r2SCAN+rVV10 predicts that the ligand transfer F* + AlCl3 → Cl* + AlFCl2, which hands Cl to a top Ga atom (originally bonded to 3 F and 2 O) on fluorinated β-Ga$_{2}$O$_{3}$(010) with 11.6×10¹⁴ F/cm² (1.37 nm² cell) (remark: the surface is metastable, as it has a lower form) has a length of the new Cl-Ga bond in the product of 2.35 Å.
r2SCAN+rVV10 predicts that the ligand transfer F* + AlCl(CH3)2 → Cl* + AlF(CH3)2, which hands Cl to a top Ga atom (originally bonded to 6 F) on six-coordinated surface site of GaF$_{3}$(01-12) (2.01 nm² cell) has a length of the new Cl-Ga bond in the product of 2.13 Å.